WMo3S8 (Imm2), -0.75% biaxial strain in the (010) plane; PBE+D3(BJ); volume 17.1 Å³ per atom
In3Ga2P4As (R3m), -1.5% uniaxial strain along [0001]; DFT (PBE); mean transverse strain 0.330 %